2H-MoS2 in P63/mmc, In on Mo's site by HSE06 => distance from the In atom to its nearest neighbour, S (charge 0) 2.55 Å, displacement of the In atom from the lattice site (charge 0) 0.05 Å, distance from the In atom to its nearest neighbour, S (charge -1) 2.54 Å, displacement of the In atom from the lattice site (charge -1) 0.04 Å, distance from the In atom to its nearest neighbour, S (charge -2) 2.52 Å, displacement of the In atom from the lattice site (charge -2) 0.05 Å